compound  theory  remark  Cahill-Pohl minimum thermal conductivity at 300 K [W/(m K)]  Cahill-Pohl minimum thermal conductivity at high temperature [W/(m K)]  longitudinal speed of sound [km/s]  transverse speed of sound [km/s]
melt-quenched amorphous IGZO (In:Zn:Ga = 59:27:14)  r2SCAN+rVV10  a learned potential made the glass  0.90  1.0  4.95  2.45